{"formula": "AuO2", "sg": "Fmmm", "case": "initial structure: Fmmm, form 1", "xc": "rev-vdW-DF2", "calculated VBM–CBM gap [eV]": 0.0}